Relaxed structures from a DFT study of CH3 adsorbed on Co/Si-terminated CoSi(100) precovered with 6.8 N per nm²

They can include metastable forms and reference structures, such as a clean host or a free molecule. Learned potentials proposed many of the starting structures, and made any amorphous part.

A slab (Co48N8Si48), relaxed in rev-vdW-DF2 with the first 48 atoms held:
104
Lattice="12.4992 0 0 -3.1248 9.3744 0 0 0 22.5" pbc="T T F"
Co 0 2.219 6
Co 6.25 2.219 6
Co 3.125 5.344 6
Co 9.374 5.344 6
Co 0 8.469 6
Co 6.25 8.469 6
Si 0.983 0 6.055
Si 7.232 0 6.055
Si 4.107 3.125 6.055
Si 10.357 3.125 6.055
Si 0.983 6.25 6.055
Si 7.232 6.25 6.055
Si 4.687 0.58 6.874
Si 10.937 0.58 6.874
Co 2.468 1.562 6.929
Co 8.718 1.562 6.929
Si 1.562 3.704 6.874
Si 7.812 3.704 6.874
Co -0.657 4.687 6.929
Co 5.593 4.687 6.929
Si -1.562 6.829 6.874
Si 4.687 6.829 6.874
Co 2.468 7.812 6.929
Co 8.718 7.812 6.929
Co 4.687 2.468 8.21
Co 10.937 2.468 8.21
Co 1.562 5.593 8.21
Co 7.812 5.593 8.21
Co -1.562 8.718 8.21
Co 4.687 8.718 8.21
Si 0.58 1.562 8.264
Si 6.829 1.562 8.264
Si 3.704 4.687 8.264
Si 9.954 4.687 8.264
Si 0.58 7.812 8.264
Si 6.829 7.812 8.264
Co 5.344 0 9.139
Co 11.594 0 9.139
Si 3.125 0.983 9.084
Si 9.374 0.983 9.084
Co 2.219 3.125 9.139
Co 8.469 3.125 9.139
Si 0 4.107 9.084
Si 6.25 4.107 9.084
Co -0.906 6.25 9.139
Co 5.344 6.25 9.139
Si 3.125 7.232 9.084
Si 9.374 7.232 9.084
Co 0.028 2.204 10.428
Co 6.276 2.211 10.421
Si 10.379 3.123 10.447
Co 3.126 5.347 10.397
Co 9.394 5.346 10.425
Si 7.239 6.245 10.435
Co 0.014 8.502 10.402
Co 6.252 8.453 10.435
Si 1.01 0.016 10.466
Si 4.112 3.174 10.487
Si 0.992 6.329 10.505
Si 4.115 9.349 10.473
Si 10.937 0.561 11.282
Co 8.76 1.563 11.271
Si 1.559 3.701 11.309
Si 7.814 3.703 11.27
Co -0.707 4.686 11.306
Co 5.632 4.696 11.271
Si -1.518 6.829 11.315
Co 2.533 7.816 11.343
Co 8.702 7.794 11.278
Si 4.644 0.495 11.41
Si 4.622 6.754 11.384
Co 2.498 1.57 11.454
Co 4.865 2.51 12.492
Co 1.55 5.575 12.543
Co 7.845 5.623 12.547
Co 10.966 2.447 12.59
Co -1.633 8.661 12.574
Co 4.708 8.708 12.591
Si 6.909 1.464 12.705
Si 6.827 7.707 12.707
Si 0.59 1.377 12.802
Si 9.95 4.613 12.781
Co 8.435 3.1 13.413
Co 8.356 9.305 13.446
Co 5.39 0.078 13.514
Si 9.398 1.157 13.528
Co 1.908 3.145 13.535
Si -0.059 4.252 13.503
Si 6.298 4.303 13.473
Co 5.329 6.222 13.513
Si 9.369 7.381 13.54
Si 3.454 4.862 13.595
Co -0.873 6.236 13.568
Si 2.643 7.314 13.725
Si 3.343 1.539 13.8
Si 0.085 8.323 13.887
N 0.055 2.602 13.999
N 6.581 2.684 13.979
N 6.432 8.884 14.004
N 3.78 3.228 14.058
N 9.774 5.807 14.102
N 0.928 6.805 14.058
N 3.782 6.266 14.555
N 3.895 0.249 14.772

A slab (Co48N8Si48), relaxed in rev-vdW-DF2 with the first 48 atoms held:
104
Lattice="12.4992 0 0 -3.1248 9.3744 0 0 0 22.5" pbc="T T F"
Co 0 2.219 6
Co 6.25 2.219 6
Co 3.125 5.344 6
Co 9.374 5.344 6
Co 0 8.469 6
Co 6.25 8.469 6
Si 0.983 0 6.055
Si 7.232 0 6.055
Si 4.107 3.125 6.055
Si 10.357 3.125 6.055
Si 0.983 6.25 6.055
Si 7.232 6.25 6.055
Si 4.687 0.58 6.874
Si 10.937 0.58 6.874
Co 2.468 1.562 6.929
Co 8.718 1.562 6.929
Si 1.562 3.704 6.874
Si 7.812 3.704 6.874
Co -0.657 4.687 6.929
Co 5.593 4.687 6.929
Si -1.562 6.829 6.874
Si 4.687 6.829 6.874
Co 2.468 7.812 6.929
Co 8.718 7.812 6.929
Co 4.687 2.468 8.21
Co 10.937 2.468 8.21
Co 1.562 5.593 8.21
Co 7.812 5.593 8.21
Co -1.562 8.718 8.21
Co 4.687 8.718 8.21
Si 0.58 1.562 8.264
Si 6.829 1.562 8.264
Si 3.704 4.687 8.264
Si 9.954 4.687 8.264
Si 0.58 7.812 8.264
Si 6.829 7.812 8.264
Co 5.344 0 9.139
Co 11.594 0 9.139
Si 3.125 0.983 9.084
Si 9.374 0.983 9.084
Co 2.219 3.125 9.139
Co 8.469 3.125 9.139
Si 0 4.107 9.084
Si 6.25 4.107 9.084
Co -0.906 6.25 9.139
Co 5.344 6.25 9.139
Si 3.125 7.232 9.084
Si 9.374 7.232 9.084
Si 7.25 0.001 10.437
Co 6.26 2.204 10.417
Si 4.122 3.113 10.448
Co 3.142 5.331 10.416
Co 9.399 5.349 10.45
Si 7.25 6.273 10.435
Co 0.006 8.466 10.445
Co 6.272 8.47 10.442
Co -0.013 2.228 10.458
Si 10.355 3.112 10.5
Si 0.993 6.256 10.462
Si -2.142 9.367 10.496
Si 4.688 0.569 11.294
Si 10.931 0.576 11.322
Co 2.475 1.537 11.312
Co 8.715 1.545 11.313
Si 1.583 3.707 11.287
Si 7.783 3.699 11.267
Co 5.589 4.673 11.269
Si -1.548 6.836 11.334
Si 4.665 6.818 11.29
Co 2.471 7.806 11.282
Co 8.731 7.798 11.329
Co -0.645 4.66 11.352
Co 4.755 2.487 12.57
Co 1.66 5.624 12.574
Co 7.767 5.617 12.552
Co 4.671 8.747 12.57
Si 6.87 1.486 12.747
Si 0.573 1.672 12.749
Co 10.775 2.398 12.724
Si 9.952 4.678 12.745
Co -1.551 8.731 12.661
Si 3.762 4.594 12.766
Si 6.82 7.664 12.792
Si 0.637 7.764 12.81
Co 11.847 0.01 13.392
Co 2.246 3.116 13.445
Co 8.499 3.165 13.405
Co 5.273 6.192 13.43
Co 2.221 9.349 13.432
Si 0.129 4.324 13.536
Si 6.31 4.266 13.544
Co -0.835 6.243 13.461
Si 3.213 1.181 13.554
Si 3.204 7.422 13.568
Si 9.254 0.43 13.857
Si 9.12 6.687 13.996
N 6.603 2.653 14.07
N 3.354 5.782 14.06
N -2.633 8.241 14.094
N 0.401 8.969 14.122
N 9.632 2.05 14.2
N 0.437 2.767 14.164
N 7.239 8.567 14.272
N 10.221 5.414 14.367

A slab (CCo48H3N8Si48), relaxed in rev-vdW-DF2 with the first 48 atoms held:
108
Lattice="12.4992 0 0 -3.1248 9.3744 0 0 0 25" pbc="T T F"
Co 0 2.219 6
Co 6.25 2.219 6
Co 3.125 5.344 6
Co 9.374 5.344 6
Co 0 8.469 6
Co 6.25 8.469 6
Si 0.983 0 6.055
Si 7.232 0 6.055
Si 4.107 3.125 6.055
Si 10.357 3.125 6.055
Si 0.983 6.25 6.055
Si 7.232 6.25 6.055
Si 4.687 0.58 6.874
Si 10.937 0.58 6.874
Co 2.468 1.562 6.929
Co 8.718 1.562 6.929
Si 1.562 3.704 6.874
Si 7.812 3.704 6.874
Co -0.657 4.687 6.929
Co 5.593 4.687 6.929
Si -1.562 6.829 6.874
Si 4.687 6.829 6.874
Co 2.468 7.812 6.929
Co 8.718 7.812 6.929
Co 4.687 2.468 8.21
Co 10.937 2.468 8.21
Co 1.562 5.593 8.21
Co 7.812 5.593 8.21
Co -1.562 8.718 8.21
Co 4.687 8.718 8.21
Si 0.58 1.562 8.264
Si 6.829 1.562 8.264
Si 3.704 4.687 8.264
Si 9.954 4.687 8.264
Si 0.58 7.812 8.264
Si 6.829 7.812 8.264
Co 5.344 0 9.139
Co 11.594 0 9.139
Si 3.125 0.983 9.084
Si 9.374 0.983 9.084
Co 2.219 3.125 9.139
Co 8.469 3.125 9.139
Si 0 4.107 9.084
Si 6.25 4.107 9.084
Co -0.906 6.25 9.139
Co 5.344 6.25 9.139
Si 3.125 7.232 9.084
Si 9.374 7.232 9.084
Si 0.998 0.014 10.45
Co 0.018 2.229 10.404
Co 6.258 2.208 10.431
Co 3.139 5.344 10.383
Co 9.401 5.35 10.426
Si 7.234 6.245 10.431
Co 0.019 8.485 10.396
Co 6.26 8.464 10.443
Si 4.103 3.139 10.533
Si 10.379 3.132 10.475
Si 1.004 6.325 10.505
Si 4.116 9.349 10.471
Si 10.968 0.575 11.294
Co 2.456 1.559 11.313
Co 8.773 1.561 11.276
Si 1.577 3.683 11.31
Si 7.816 3.706 11.268
Co 5.619 4.683 11.278
Si -1.501 6.821 11.305
Co 2.539 7.832 11.324
Co 8.708 7.789 11.281
Co -0.707 4.688 11.35
Si 4.626 6.75 11.38
Si 4.588 0.517 11.454
Co 1.624 5.571 12.529
Co 7.833 5.635 12.521
Co -1.643 8.649 12.54
Si 6.906 1.482 12.647
Co 11.011 2.447 12.613
Co 4.819 2.504 12.586
Co 4.696 8.707 12.599
Si 6.835 7.716 12.722
Si 0.711 1.356 12.9
Si 9.954 4.638 12.885
Co 8.437 3.109 13.417
Co 8.415 9.286 13.438
Co 5.404 0.137 13.546
Si 9.426 1.161 13.517
Si 0.075 4.231 13.492
Si 6.326 4.312 13.482
Co 5.34 6.225 13.508
Co -0.688 6.261 13.543
Si 9.383 7.3 13.526
Co 2.047 3.069 13.556
Si 3.481 4.848 13.681
Si 2.75 7.358 13.684
Si 0.149 8.533 13.765
N 6.548 2.663 13.943
N 0.115 2.598 14.045
N 0.997 6.978 13.963
N 6.497 8.902 14.024
N 3.868 3.218 14.172
N 10.079 5.85 14.191
N 3.807 6.284 14.588
N 3.996 0.355 14.779
Si 3.257 1.868 15.081
C 2.874 2.145 16.878
H 2.431 3.138 17.033
H 2.167 1.381 17.232
H 3.797 2.059 17.471

A slab (CCo48H3N8Si48), relaxed in rev-vdW-DF2 with the first 48 atoms held:
108
Lattice="12.4992 0 0 -3.1248 9.3744 0 0 0 25" pbc="T T F"
Co 0 2.219 6
Co 6.25 2.219 6
Co 3.125 5.344 6
Co 9.374 5.344 6
Co 0 8.469 6
Co 6.25 8.469 6
Si 0.983 0 6.055
Si 7.232 0 6.055
Si 4.107 3.125 6.055
Si 10.357 3.125 6.055
Si 0.983 6.25 6.055
Si 7.232 6.25 6.055
Si 4.687 0.58 6.874
Si 10.937 0.58 6.874
Co 2.468 1.562 6.929
Co 8.718 1.562 6.929
Si 1.562 3.704 6.874
Si 7.812 3.704 6.874
Co -0.657 4.687 6.929
Co 5.593 4.687 6.929
Si -1.562 6.829 6.874
Si 4.687 6.829 6.874
Co 2.468 7.812 6.929
Co 8.718 7.812 6.929
Co 4.687 2.468 8.21
Co 10.937 2.468 8.21
Co 1.562 5.593 8.21
Co 7.812 5.593 8.21
Co -1.562 8.718 8.21
Co 4.687 8.718 8.21
Si 0.58 1.562 8.264
Si 6.829 1.562 8.264
Si 3.704 4.687 8.264
Si 9.954 4.687 8.264
Si 0.58 7.812 8.264
Si 6.829 7.812 8.264
Co 5.344 0 9.139
Co 11.594 0 9.139
Si 3.125 0.983 9.084
Si 9.374 0.983 9.084
Co 2.219 3.125 9.139
Co 8.469 3.125 9.139
Si 0 4.107 9.084
Si 6.25 4.107 9.084
Co -0.906 6.25 9.139
Co 5.344 6.25 9.139
Si 3.125 7.232 9.084
Si 9.374 7.232 9.084
Co 0.029 2.2 10.431
Co 6.279 2.211 10.423
Si 10.379 3.125 10.437
Co 3.129 5.347 10.402
Co 9.393 5.344 10.418
Si 7.247 6.241 10.444
Co 6.253 8.45 10.424
Co 0.008 8.504 10.412
Si 1.006 0.005 10.479
Si 4.115 3.176 10.492
Si 0.986 6.333 10.509
Si 4.118 9.345 10.478
Co 8.695 7.802 11.249
Si 10.938 0.56 11.269
Co 8.761 1.56 11.268
Si 1.559 3.7 11.307
Si 7.816 3.703 11.274
Co -0.7 4.693 11.289
Co 5.646 4.7 11.281
Si -1.562 6.829 11.33
Co 2.538 7.814 11.349
Si 4.652 0.496 11.408
Si 4.63 6.758 11.385
Co 2.5 1.565 11.46
Co 4.873 2.504 12.495
Co 1.546 5.572 12.542
Co 10.959 2.461 12.572
Co 7.889 5.599 12.576
Co -1.679 8.643 12.602
Co 4.747 8.702 12.597
Si 6.92 1.449 12.715
Si 9.961 4.621 12.748
Si 6.878 7.668 12.711
Si 0.576 1.378 12.784
Co 8.441 3.102 13.413
Co 8.37 9.264 13.397
Co 5.387 0.07 13.516
Si 9.415 1.164 13.522
Co 1.892 3.143 13.537
Si -0.072 4.264 13.495
Si 6.313 4.302 13.485
Co 5.33 6.218 13.511
Si 3.458 4.857 13.581
Co -0.945 6.242 13.563
Si 2.619 7.302 13.735
Si 3.331 1.534 13.786
Si 0.091 8.313 13.827
N 9.619 5.853 13.945
N 0.036 2.606 13.981
N 6.58 2.675 13.978
N 6.476 8.886 13.969
N 3.769 3.222 14.053
N 0.901 6.79 14.055
Si 9.61 7.569 14.198
N 3.776 6.26 14.55
N 3.866 0.231 14.753
C 9.438 7.902 16.047
H 9.499 8.975 16.277
H 8.466 7.518 16.391
H -2.259 7.375 16.589

A slab (CCo48H3N8Si48), relaxed in rev-vdW-DF2 with the first 48 atoms held:
108
Lattice="12.4992 0 0 -3.1248 9.3744 0 0 0 25" pbc="T T F"
Co 0 2.219 6
Co 6.25 2.219 6
Co 3.125 5.344 6
Co 9.374 5.344 6
Co 0 8.469 6
Co 6.25 8.469 6
Si 0.983 0 6.055
Si 7.232 0 6.055
Si 4.107 3.125 6.055
Si 10.357 3.125 6.055
Si 0.983 6.25 6.055
Si 7.232 6.25 6.055
Si 4.687 0.58 6.874
Si 10.937 0.58 6.874
Co 2.468 1.562 6.929
Co 8.718 1.562 6.929
Si 1.562 3.704 6.874
Si 7.812 3.704 6.874
Co -0.657 4.687 6.929
Co 5.593 4.687 6.929
Si -1.562 6.829 6.874
Si 4.687 6.829 6.874
Co 2.468 7.812 6.929
Co 8.718 7.812 6.929
Co 4.687 2.468 8.21
Co 10.937 2.468 8.21
Co 1.562 5.593 8.21
Co 7.812 5.593 8.21
Co -1.562 8.718 8.21
Co 4.687 8.718 8.21
Si 0.58 1.562 8.264
Si 6.829 1.562 8.264
Si 3.704 4.687 8.264
Si 9.954 4.687 8.264
Si 0.58 7.812 8.264
Si 6.829 7.812 8.264
Co 5.344 0 9.139
Co 11.594 0 9.139
Si 3.125 0.983 9.084
Si 9.374 0.983 9.084
Co 2.219 3.125 9.139
Co 8.469 3.125 9.139
Si 0 4.107 9.084
Si 6.25 4.107 9.084
Co -0.906 6.25 9.139
Co 5.344 6.25 9.139
Si 3.125 7.232 9.084
Si 9.374 7.232 9.084
Co 0.024 2.202 10.422
Co 6.28 2.213 10.422
Si 10.386 3.131 10.448
Co 3.121 5.348 10.405
Co 9.395 5.346 10.415
Si 7.245 6.238 10.441
Co 6.251 8.448 10.434
Co 0.013 8.501 10.407
Si 1.008 0.021 10.459
Si 4.108 3.179 10.491
Si 0.983 6.318 10.537
Si 4.116 9.346 10.473
Si 10.934 0.558 11.283
Co 8.76 1.563 11.271
Si 1.53 3.715 11.294
Si 7.828 3.707 11.271
Co -0.686 4.693 11.284
Co 5.639 4.696 11.273
Si -1.52 6.821 11.309
Co 2.532 7.811 11.348
Co 8.7 7.79 11.277
Si 4.651 0.501 11.4
Si 4.628 6.754 11.38
Co 2.497 1.571 11.451
Co 4.872 2.516 12.493
Co 10.978 2.44 12.581
Co 1.535 5.56 12.595
Co 7.885 5.613 12.561
Co -1.643 8.672 12.556
Co 4.707 8.703 12.592
Si 6.919 1.462 12.705
Si 6.836 7.696 12.706
Si 0.566 1.421 12.806
Si 10.036 4.583 12.797
Co 8.45 3.102 13.409
Co 8.369 9.309 13.447
Co 5.384 0.085 13.512
Si 9.411 1.153 13.528
Co 1.863 3.174 13.482
Si 6.319 4.31 13.474
Co -0.849 6.205 13.514
Co 5.332 6.219 13.513
Si 9.387 7.377 13.535
Si 3.465 4.849 13.587
Si 3.318 1.542 13.75
Si 2.683 7.329 13.706
N -0.004 2.753 13.844
Si 0.093 8.322 13.823
N 6.578 2.684 13.973
N 0.932 6.8 14.025
N 6.446 8.875 13.998
N 3.748 3.216 14.058
N 9.805 5.798 14.084
Si 0.192 4.422 14.35
N 3.774 6.249 14.559
N 3.858 0.253 14.736
C 0.242 4.548 16.224
H 0.9 5.374 16.523
H 0.611 3.602 16.648
H -0.769 4.745 16.613

A slab (Co48N8Si48), relaxed in rev-vdW-DF2 with the first 48 atoms held:
104
Lattice="12.4992 0 0 -3.1248 9.3744 0 0 0 25" pbc="T T F"
Co 0 2.219 6
Co 6.25 2.219 6
Co 3.125 5.344 6
Co 9.374 5.344 6
Co 0 8.469 6
Co 6.25 8.469 6
Si 0.983 0 6.055
Si 7.232 0 6.055
Si 4.107 3.125 6.055
Si 10.357 3.125 6.055
Si 0.983 6.25 6.055
Si 7.232 6.25 6.055
Si 4.687 0.58 6.874
Si 10.937 0.58 6.874
Co 2.468 1.562 6.929
Co 8.718 1.562 6.929
Si 1.562 3.704 6.874
Si 7.812 3.704 6.874
Co -0.657 4.687 6.929
Co 5.593 4.687 6.929
Si -1.562 6.829 6.874
Si 4.687 6.829 6.874
Co 2.468 7.812 6.929
Co 8.718 7.812 6.929
Co 4.687 2.468 8.21
Co 10.937 2.468 8.21
Co 1.562 5.593 8.21
Co 7.812 5.593 8.21
Co -1.562 8.718 8.21
Co 4.687 8.718 8.21
Si 0.58 1.562 8.264
Si 6.829 1.562 8.264
Si 3.704 4.687 8.264
Si 9.954 4.687 8.264
Si 0.58 7.812 8.264
Si 6.829 7.812 8.264
Co 5.344 0 9.139
Co 11.594 0 9.139
Si 3.125 0.983 9.084
Si 9.374 0.983 9.084
Co 2.219 3.125 9.139
Co 8.469 3.125 9.139
Si 0 4.107 9.084
Si 6.25 4.107 9.084
Co -0.906 6.25 9.139
Co 5.344 6.25 9.139
Si 3.125 7.232 9.084
Si 9.374 7.232 9.084
Co 0.023 2.224 10.414
Co 6.269 2.208 10.422
Co 3.137 5.338 10.394
Co 9.401 5.351 10.427
Si 7.235 6.244 10.432
Co 0.016 8.491 10.394
Co 6.26 8.459 10.438
Si 1.001 0.014 10.452
Si 4.106 3.138 10.514
Si 10.38 3.135 10.464
Si 1.002 6.324 10.504
Si 4.117 9.348 10.47
Si 10.957 0.571 11.287
Co 2.459 1.571 11.345
Co 8.776 1.564 11.27
Si 1.576 3.682 11.327
Si 7.815 3.707 11.266
Co -0.711 4.692 11.347
Co 5.617 4.679 11.284
Si -1.503 6.829 11.309
Co 2.54 7.827 11.329
Co 8.709 7.791 11.283
Si 4.632 6.755 11.373
Si 4.597 0.495 11.45
Co 4.814 2.475 12.543
Co 1.581 5.56 12.532
Co 7.833 5.633 12.524
Co -1.634 8.663 12.549
Si 6.911 1.483 12.644
Co 10.989 2.448 12.603
Co 4.707 8.708 12.591
Si 6.835 7.713 12.72
Si 0.667 1.367 12.846
Si 9.943 4.641 12.859
Co 8.428 3.11 13.413
Co 8.394 9.297 13.435
Co 5.429 0.116 13.547
Si 9.409 1.163 13.521
Si 0.018 4.26 13.521
Si 6.328 4.308 13.488
Co 5.343 6.218 13.501
Si 9.387 7.336 13.533
Si 3.461 4.849 13.588
Co -0.742 6.277 13.557
Co 1.956 3.063 13.65
Si 2.698 7.333 13.685
Si 0.156 8.54 13.79
N 6.534 2.658 13.94
N 0.047 2.604 13.998
N 3.856 3.212 14.042
N 0.956 6.966 14.002
N 6.471 8.899 14.014
N 10.003 5.848 14.175
N 3.793 6.261 14.541
N 4.036 0.372 14.778
Si 3.233 1.869 15.028
